HgCd2STe2 (No. 44), (010) slab, 6.7 Å thick
functional: SCAN
remark: doubtful: it includes the strain energy of another functional's geometry
surface energy γ: 0.3 J m⁻²

cubic SrF2 (Fm-3m), (311) surface, 10.6 Å film
functional: DFT-LDA
remark: doubtful: it includes the strain energy of another functional's geometry
surface energy γ: 1.0 J m⁻²
experimental value: SrF2 (fluorite, Fm-3m): surface energy = 0.26 J/m² (controlled cleavage)

hcp elemental silver (No. 194), (0001) slab, 18.8 Å thick
functional: SCC-DFTB (tight binding)
surface energy γ: 1.1 J m⁻²
experimental value: Ag (Fm-3m): mean surface energy = 1.14 J/m² (crystal-vapor)

SnCuO2 (P4/nmm), (100) surface, 7.7 Å film
functional: revPBE+D3(BJ)
remark: doubtful: it includes the strain energy of another functional's geometry
surface energy γ: 0.7 J m⁻²

PtTiGe2 (No. 26), (010) slab, 6.5 Å thick
functional: DFT (PBE)
surface energy γ: 1.2 J m⁻²

ZrRe2 (P63/mmc), (10-10) surface, 9.2 Å film
functional: PET-MAD-S 1.6 (machine-learned potential)
surface energy γ: 2.9 J m⁻²

Co2BaAs2 (No. 139), (101) slab, 3.7 Å thick
functional: SevenNet-0 (machine-learned potential)
surface energy γ: 0.7 J m⁻²

ordered Mg0.2Cd0.8Se (No. 160), (11-20) slab, 6.5 Å thick
functional: PET-OMat-S (machine-learned potential)
surface energy γ: 0.3 J m⁻²

AuCd-type PtMo, (001) slab, 14.7 Å thick
functional: DFT (PBE)
remark: doubtful: it includes the strain energy of another functional's geometry
surface energy γ: 2.2 J m⁻²

ordered Mg0.25Zn0.75O (No. 8), (010) slab, 8.1 Å thick
functional: RPBE+D3+U
remark: doubtful: it includes the strain energy of another functional's geometry
surface energy γ: 1.4 J m⁻²

Zr4CN3 (No. 12), (010) slab, 4.9 Å thick
functional: DFT (PBE)
remark: doubtful: it includes the strain energy of another functional's geometry
surface energy γ: 3.0 J m⁻²

α-GeTe (R3m), (11-20) surface, 16.6 Å film
functional: PET-MAD-S 1.6 (machine-learned potential)
surface energy γ: 0.3 J m⁻²